AgIn₇ [P6̄m2] by LDA -> density of states within about 0.4 eV of the Fermi level 0.431 states/eV per atom
Mo₃HfSe₂Te₆ [P3m1] by optB88-vdW -> density of states within about 0.4 eV of the Fermi level 0.267 states/eV per atom
β-Pt₃Nb, Mn atom occupying a Pt lattice site (site 1 of 4), 4.17% Mn doping by r2SCAN+rVV10 -> density of states within about 0.4 eV of the Fermi level 0.481 states/eV per atom, spin polarisation near the Fermi level -9.49 %, net spin moment of the cell 3.582 μB, largest spin moment on one atom 3.902 μB
La9In3O2 [P-3m1], Sc substituting for In (site 2 of 2), 1 in 6 by PBEsol -> density of states within about 0.4 eV of the Fermi level 1.097 states/eV per atom
Ti₅ZrC₆ [C2/m], B atom occupying a C lattice site (site 1 of 2), site fraction 1/18 by r2SCAN+D3(BJ) -> density of states within about 0.4 eV of the Fermi level 0.162 states/eV per atom
Ca2Pd3AuSi4 [P-4m2], neutral C interstitial, 30-atom cell by BEEF-vdW -> density of states within about 0.4 eV of the Fermi level 0.416 states/eV per atom
Sn₃Pd₁₂W [P4/mmm] by HSE06 -> density of states within about 0.4 eV of the Fermi level 0.383 states/eV per atom
GaTa₄C₃ [P6₃/mmc], N atom occupying a C lattice site (site 1 of 2), 16.7% N doping by optB86b-vdW -> density of states within about 0.4 eV of the Fermi level 0.318 states/eV per atom
Ti3Pt2Ga [P4/mmm] by HSE06 -> density of states within about 0.4 eV of the Fermi level 0.701 states/eV per atom
ZrCo2BSi [I4mm], Al substituting for B, 1 in 5 by HISS -> density of states within about 0.4 eV of the Fermi level 0.255 states/eV per atom
face-centered cubic zirconium, neutral B at an interstitial site, 27 atoms per supercell by HISS -> density of states within about 0.4 eV of the Fermi level 1.032 states/eV per atom
InCuSc [P6₃/mmc], neutral Cu monovacancy, 36 atoms per supercell by r2SCAN -> density of states within about 0.4 eV of the Fermi level 0.651 states/eV per atom
Sn₃PdSr [I4mm], Ca atom occupying a Sr lattice site, site fraction 1/5 by r2SCAN+SOC -> density of states within about 0.4 eV of the Fermi level 0.297 states/eV per atom
In₂Pt₅Rh [Pbam] by r2SCAN+rVV10 -> density of states within about 0.4 eV of the Fermi level 0.742 states/eV per atom
Sn₃Ge₁₁ [R3m], Si atom occupying a Sn lattice site (site 2 of 3), site fraction 1/9 by PBEsol -> density of states within about 0.4 eV of the Fermi level 0.070 states/eV per atom
Ba2Mg3Zn [R-3m], neutral Ba vacancy, 24-atom cell by HSE06 -> density of states within about 0.4 eV of the Fermi level 0.718 states/eV per atom